Simulation summary

[DFT (r2SCAN)] Fe4Pt(110) surface (space group I4/m), Fe termination above Fe: work function = 3.96 eV
[DFT (r2SCAN)] Nb4Mo3Ru(010) surface (space group Pmmm), Nb2Mo2 termination above Nb2MoRu and, on the other side, Nb2MoRu termination above Nb2Mo2: mean surface energy = 2.75 J/m², mean tensile surface stress averaged over directions = 3.1 N/m
[DFT (r2SCAN)] Ce5C6Br3 (space group C2/m), (20-1) surface, ending in Br over Ce: work function = 3.19 eV
[DFT (r2SCAN)] EuSi2O2N2 (space group P1): energy above hull = 0.0 meV/atom, cohesive energy = 6.11 eV/atom, density = 4.94 g/cm³